Calculations on GaAlP$_{2}$ in P3m1 (uniaxial strain ∥ [0001]: +2%, transverse dimensions constant) with GGA-PBEsol yield an energy relative to the unstrained cell of 4.414 meV/atom and a uniaxial stress, positive in tension of 3.465 GPa. With GGA-PBEsol, we obtain for zinc-blende InP (uniaxial strain ∥ [111]: -1.5%, transverse dimensions constant) an energy relative to the unstrained cell of 2.460 meV/atom and a uniaxial stress, positive in tension of -1.940 GPa.